| crystal | symmetry | method | result |
|---|---|---|---|
| Au6GaGe | No. 2 | r²SCAN | ΔE_f 0.04 eV/atom |
| MnAs2O7 | No. 4 | HSE | max. abs. magnetic moment per Mn atom (within atomic spheres) 2.62 μ_B |